Calculated properties

Q: What does LC-ωPBE-D3(BJ)/SMD//B3LYP-D4 give for the aqueous reaction HF + GeH2(OH)(SiH3) → H2O + GeH2F(SiH3) (undissociated molecules at 1 mol/L in pure water, no explicit solvent) (remark: checked against only a few measurements; the continuum hydrates HF too weakly)?
A: The reaction Gibbs energy ΔrG at 25 °C is -30.8 kJ/mol.

Task: estimate the r²SCAN-D4/SMD//B3LYP-D4 result for the transformation of H₂O plus SiH(OH)(GeH₃)₂ into SiH(OH)₂(GeH₃) plus GeH₄ under aqueous conditions (1 molar in pure water, molecules treated as undissociated, explicit solvent omitted) (remark: checked against only a few measurements).
Answer: reaction Gibbs energy ΔrG at 25 °C -91.3 kJ/mol